DFT results

PET-OMat-S (machine-learned potential) predicts that orthorhombic V3Mn in Cmmm has a cell volume per atom of 12.7 Å³ per atom. DFT (PBE) predicts that orthorhombic AgAuSe in Cmme has a cell volume per atom of 29.9 Å³ per atom. MACE-MPA-0 (machine-learned potential) gives orthorhombic In3PSb2 in Fmm2 (remark: doubtful: the cell's symmetry or starting geometry may have kept it from a lower structure) a cell volume per atom of 26.2 Å³ per atom. DFT (PBEsol) gives orthorhombic Pt5PdGe2Si in Amm2 (biaxial ε∥ = +2.4%, (001) plane) a cell volume per atom of 15.1 Å³ per atom.